DFT results

Task: estimate the PET-OMAD-S (machine-learned potential) result for NbTi (P4/nmm, tetragonal).
Answer: formation energy from the elements 0.05 eV per atom

Q: What does r2SCAN+SOC give for a neutral gallium interstitial in GaIr₂LaGe (P4/nmm, tetragonal) (30-site supercell)?
A: The mean density of states in a window of roughly ±0.4 eV centred on EF is 0.427 states/eV per atom.

Q: What does r²SCAN give for PdPt₃Fe₄ (P1̄, triclinic)?
A: The total magnetic moment per atom is 1.79 Bohr magnetons per atom.

Q: What does r²SCAN give for hafnium incorporated on the titanium sublattice in ZnNiPtTi (I4̄m2, tetragonal) (1 in every 8 substituted)?
A: The mean density of states in a window of roughly ±0.4 eV centred on EF is 0.560 states/eV per atom.

Q: What does HSE06 give for a neutral oxygen monovacancy (next to 3 Cd, 1 Mg and 2 Zn) in ZnCd₂MgO₄ (P2/m, monoclinic) (32-site supercell)?
A: The theoretical largest energy gap near the Fermi level is 1.810 eV and the theoretical electronic gap between occupied and empty levels is 1.810 eV.

Task: estimate the PBEsol result for InSc₂Mg (Pmmm, orthorhombic).
Answer: mean density of states in a window of roughly ±0.4 eV centred on EF 0.941 states/eV per atom

Q: What does r²SCAN give for a neutral barium interstitial in Ga₄Zn₃PtBa₂ (P4̄m2, tetragonal) (30-site supercell)?
A: The largest atomic shift in the host crystal is 2.744 Å.

Q: What does PET-OMat-S (machine-learned potential) give for the (010) face of OsSbTe (P2₁/c, monoclinic) (9.8 Å thick film)?
A: The surface energy is 0.95 J m⁻².

Task: estimate the r²SCAN result for neutral copper in an interstitial position in Pb₇MgSe₈ (P1̄, triclinic) (vs. pure elements, 32 atoms/cell).
Answer: defect formation energy 1.60 eV

Q: What does optPBE-vdW give for BiPbCsCl₆ (P312, trigonal)?
A: The theoretical Eg^dir is 3.491 eV.

Task: estimate the PBEsol result for a (110)-cut slab of InCu₂Zr (~9 Å thick, outermost Cu replaced by Au).
Answer: mean density of states in a window of roughly ±0.2 eV centred on EF 0.598 states/eV per atom

Task: estimate the PBEsol result for the (101) face of Zn₂PdZr₂ (P4/mbm, tetragonal) (10.0 Å thick film).
Answer: surface energy 1.87 J m⁻²